crystal; system; theory; remark; harm. freq. [cm-1]
amorphous SiO2 with 4.1 OH per nm²; "band of the skeletal bend at N bonded to two C and Si (mixed with the skeletal bend at Si bonded to two C, N and O; one mode per cell) at the reacting site after the step O-H* + SiMe3(NEt2) → O-SiMe2(NEt2)* + CH4, 1.5 nm² cell"; rev-vdW-DF2; "such values missed their lab check in r2SCAN+rVV10; one small patch, and a learned potential made the glass; the product may have lower forms"; 518